First-principles data

compound & system & theory & length of the Ge–N bond to the leaving group [Å] & unsigned wavenumber of the imaginary mode [1/cm] \\
\hline
fifth transition state in the aqueous cleavage of the Ge-N bond of GeF3-NHGe(OH)3 (a cluster model of the oxidised surface of a nitride of Ge) by H2O2 (keeping its O-O bond) & 3 further explicit waters, etchant at 1 mol/L, associative path; at this point: H transfer & B3LYP-D4/C-PCM & 2.041 & 358 \\